Computed values

We ran r²SCAN on HSE06 geometries on F_{O}-Fe_{Ga} in monoclinic Ga2O3 (charge 0, spin 2, on the O site with 3 Ga at a mean 1.91 Å and the Ga site with 6 O at a mean 2.00 Å, about C1 symmetry, nucleus: O with 2 Ga at 1.80 to 1.90 Å and 1 Fe at 2.06 Å, 2.06 Å from the atom with the most spin) and found that its ¹⁷O CQ is -4.26 MHz and its Voronoi spin population of the atom is 0.055 electrons. We ran DD-PBE0 on HSE06 geometries on Nb_{Hf}-V_{O} in monoclinic HfO2 [P2_1/c] (charge 0, spin 1/2, on the O site with 4 Hf at a mean 2.20 Å, about C1 symmetry, nucleus: O with 1 Nb at 2.04 Å and 2 Hf at 2.05 to 2.11 Å, 2.04 Å from the atom with the most spin) (remark: the sign means little, as η is near 1) and found that its ¹⁷O CQ is 1.53 MHz. We ran r²SCAN on HSE06 geometries on F_{O}-Ge_{Al} in α-Al2O3 (charge -1, spin 1/2, about C1 symmetry, nucleus: O with 3 Al at 1.79 to 1.88 Å, 2.65 Å from the atom with the most spin) (remark: this charge is never the stable one) and found that its ¹⁷O CQ is 2.89 MHz and its Voronoi spin population of the atom is 0.044 electrons. When B_{Si}-S_{O} in low quartz (O2Si) (charge +2, spin 1/2, about C1 symmetry, nucleus: O with 2 Si at 1.62 Å, 2.83 Å from the atom with the most spin) is calculated with r²SCAN on HSE06 geometries, the ¹⁷O CQ is -4.91 MHz and the Voronoi spin population of the atom is 0.036 electrons. We ran DD-PBE0 on HSE06 geometries on Co_{Hf} in HfO4Zr [Pc] (polar orthorhombic phase, Hf and Zr in alternate (001) planes, charge -3, spin 1, about C1 symmetry, nucleus: O with 2 Zr at 1.97 to 2.04 Å, 1 Co at 2.02 Å and 1 Hf at 2.88 Å, 2.02 Å from the atom with the most spin) (remark: the sign means little, as η is near 1) and found that its ¹⁷O CQ is -1.64 MHz. We ran r²SCAN on HSE06 geometries on Fe_{Ge} in rutile GeO2 [P4_2/mnm] (charge 0, spin 1, about D2h symmetry, nucleus: O with 3 Ge at 1.88 to 1.91 Å, 3.93 Å from the atom with the most spin, mean of 8 alike) and found that its ¹⁷O CQ is 7.84 MHz and its Voronoi spin population of the atom is 0.003 electrons. We ran PBEsol on HSE06 geometries on Ti_{Zr}-V_{O} in monoclinic O2Zr [P2_1/c] (charge +1, spin 1/2, on the O site with 3 Zr at a mean 2.09 Å, about C1 symmetry, nucleus: O with 2 Zr at 2.00 to 2.12 Å and 1 Ti at 2.11 Å, 2.11 Å from the atom with the most spin) (remark: the sign means little, as η is near 1) and found that its ¹⁷O CQ is 1.54 MHz. We ran DD-PBE0 on HSE06 geometries on N_{O}-Ti_{Hf} in hafnon (HfO4Si) (charge 0, spin 1/2, about Cs symmetry, nucleus: O with 1 Si at 1.63 Å and 2 Hf at 2.11 to 2.28 Å, 2.86 Å from the atom with the most spin, mean of 2 alike) (remark: the sign means little, as η is near 1) and found that its ¹⁷O CQ is 2.76 MHz. When Y_{Ti}-Y_{Ti} in anatase (O2Ti) (charge -1, spin 1/2, about C1 symmetry, nucleus: O with 3 Ti at 1.91 to 1.99 Å, 2.6 Å from the atom with the most spin) is calculated with HSE (remark: the sign means little, as η is near 1), the ¹⁷O CQ is 1.17 MHz and the electric field gradient asymmetry parameter is 1.